We ran r²SCAN on hexagonal gallium hafnium nitride GaHf3N2 [P63/mmc, hexagonal] and found that its E_surf for the lowest-energy termination of the most easily formed face in the N-rich limit is 1.71 J/m2 and its electron work function for the energetically most favorable surface orientation and termination in the nitrogen-rich limit is 3.31 eV.
We ran r²SCAN+rVV10 on rhombohedral F2NpO2 [R-3m, rhombohedral] and found that its formation enthalpy is -3.24 eV atom⁻¹.
When a hcp Hf(20-21) slab is calculated with r²SCAN, the work function φ is 3.86 eV. Experimentally, Hf (hcp, P63/mmc) has a work function of 3.9 eV (photoemission).
When Fe on Al's site in Ga7AlP8 [F-43m] is calculated with r²SCAN, against HSE06's band edges, the acceptor level above the VBM is 1.02 eV and the ionization energy of the deepest defect level, measured from the nearer band edge is 1.02 eV.